Computed values

At the HSE level, monoclinic Na5Cl4Br(010) surface (space group C2/m) (6.0 Å film) shows a conduction band minimum below the vacuum level of 1.77 eV.
At the HSE level, cobalt incorporated on the nickel sublattice (4-fold site) in tetragonal Sr2IrNi3Sn4 (space group P-4m2) (1 in 12) shows a near-Fermi-level density of states (DOS, window half-width ≈ 0.4 eV) of 0.401 states/eV per atom.
At the r²SCAN level, germanium incorporated on the aluminum sublattice (site 1 of 3) in tetragonal RuCu4Al10 (space group I4/mmm) (1 in 20) shows a near-Fermi-level density of states (DOS, window half-width ≈ 0.4 eV) of 0.344 states/eV per atom.
At the DFT-LDA level, chlorine incorporated on the oxygen sublattice (next to 1 Co, 1 Cu and 2 Ni) in orthorhombic CuCoNiO4 (space group Imma) (1 in 16) (remark: doubtful: it includes the strain energy of another functional's geometry) shows a substitution energy E_sub of 2.64 eV.